crystal; space group; system; theory; remark; result
NaSc6RuI12; #1; -; r2SCAN+rVV10; -; "largest atomic moment 0.26 μB; magnetisation 0.05 T"
Eu3(BO3)2; C2/c; -; r²SCAN; -; "shear modulus 35 GPa; Young's modulus 91 GPa"
Ca2MgGeO; #74; -; r²SCAN; -; magnetic moment 0.00 μB/atom
Sc6Ta2C7; #225; -; HSE06; -; calculated band gap 0.00 eV
Hg3ZnBeSe5; #1; -; r2SCAN+rVV10; -; "binding energy of a hydrogen-like donor 3.1 meV; orbital radius of a hydrogen-like donor 134.0 Å; static permittivity that screens a point charge 17.1"
In5Te; #8; -; r²SCAN; -; volume 29.2 Å³/atom
KPd8Se4Br8; #115; (001)-oriented surface, slab: large; RPBE; relaxed again to a volume 13% larger than its try's; adsorption energy of H2O by RPBE -0.39 eV
Zn19Hf20N40; #8; -; r²SCAN; -; "shear modulus 85 GPa; Young's modulus 220 GPa"